compound & symmetry & system & functional & result \\
\hline
AcHg$_{2}$O & #11 & (013) surface plane & r2SCAN meta-GGA & electron work function 2.94 eV \\
W$_{3}$B$_{2}$ & #127 & - & r2SCAN meta-GGA & total magnetic moment per atom 0.00 μB/atom \\